First-principles data

Task: estimate the RPBE on r2SCAN geometries result for dissolved Mo in Ru2Al3 in I4/mmm (rich limits set by the pure elements or spontaneous vacancies, ignoring other compounds) (remark: the same calculation in r2SCAN missed its lab check).
Answer: equilibrium activation energy of diffusion by Al vacancies, from its most stable site (Ru-rich) 2.51 eV and equilibrium activation energy of diffusion by Al vacancies, from its most stable site (Al-rich) 4.60 eV

Q: What does DFT (r2SCAN) give for solute Pd atoms in gold dialuminide in Fm-3m (chemical potentials bounded by the elemental phases or spontaneous vacancy formation, competing compounds not considered) (remark: this method missed its lab check)?
A: The equilibrium activation energy of diffusion by Al vacancies, from its most stable site (Au-rich) is 2.31 eV and the equilibrium activation energy of diffusion by Al vacancies, from its most stable site (Al-rich) is 5.21 eV.

Q: What does optB86b-vdW on r2SCAN geometries give for solute Y atoms in niobium trialuminide in I4/mmm (chemical potentials bounded by the elemental phases or spontaneous vacancy formation, competing compounds not considered) (remark: the same calculation in r2SCAN missed its lab check)?
A: The equilibrium activation energy of diffusion by Al vacancies, from its most stable site (Nb-rich) is 2.92 eV and the equilibrium activation energy of diffusion by Al vacancies, from its most stable site (Al-rich) is 5.68 eV.

Task: estimate the RPBE on r2SCAN geometries result for solute K atoms in rhodium aluminide in Pm-3m (chemical potentials bounded by the elemental phases or spontaneous vacancy formation, competing compounds not considered) (remark: the same calculation in r2SCAN missed its lab check; this route is in doubt).
Answer: equilibrium activation energy of diffusion by Al vacancies, from its most stable site (Rh-rich) 1.79 eV and equilibrium activation energy of diffusion by Al vacancies, from its most stable site (Al-rich) 3.46 eV